Within PBE, tetragonal tungsten(VI) oxide (WO3) [P-42_1m] (+1.5% equibiaxial strain in (001), other strain components zero) is found to have a nearest-neighbor distance averaged over all atoms of 1.797 Å, a shortest bond length from W to its first coordination sphere of 1.786 Å and a d_max from W to its first coordination shell of 2.158 Å.

orthorhombic Sr2HfTiO6 [Pmm2] (biaxially strained by +3% in the (001) plane) was studied in PBE, where its electron effective mass m* equals 1.05 mₑ.

Within PBEsol, tetragonal YPt2CdP [P4/nmm] is found to have a lattice parameter along the a axis of 4.365 Å, a c-axis lattice parameter of 9.950 Å, a density of 10.91 g/cc and a nearest-neighbor distance averaged over all atoms of 2.630 Å.

Sn2SeTe [P4/mmm] (+2.25% biaxial strain in the (100) plane, other dimensions held) was studied in r²SCAN+rVV10, where its strain energy Es equals 10.48 meV/atom and its average in-plane stress (tensile positive) equals 2.404 GPa.